Simulation summary

compound	space group	system	theory	remark	Si 2p core-electron binding energy shift ΔCEBE referenced to defect-free bulk (initial-state model, mean of 3 atoms at a distance of 4.1 Å from the defect centre) [eV]	Si 2p core-electron binding energy shift ΔCEBE referenced to defect-free bulk (initial-state model, mean of 2 atoms at a distance of 4.2 Å from the defect centre) [eV]	Si 2p core-electron binding energy shift ΔCEBE referenced to defect-free bulk (initial-state model, mean of 2 atoms at a distance of 4.3 Å from the defect centre) [eV]
diamond cubic Si	Fd$\bar{3}$m	complex of a zinc substitutional and interstitial hydrogen ($\mathrm{Zn_{Si}}$–$\mathrm{H_{i}}$), q = -1	r2SCAN	such values missed their lab check; one k-point can split like atoms by about 0.3 eV; the frozen core may make Si's shifts 10 to 20% too large	-0.39	-0.19	-0.37